Simulation summary

At the HSE06 on r²SCAN geometries level, the recoil ejection of Hf(NH3) from the surface of aminated monoclinic HfO2(001), with 3.8 bridging NH2 and 3.8 bridging OH per nm², then modified (added HF: 0.9 per nm²) (kick along the outward normal to the group Hf(NH3) as a whole, which has 5 Hf-O and 1 Hf-F bonds to the surface and whose Hf lies 2.72 Å below the highest atom, 1.06 nm² cell at 0 K) (remark: not checked against measurements) shows a frozen-atom removal energy (to take neutral Hf(NH3) far away with every atom frozen) of 24.79 eV.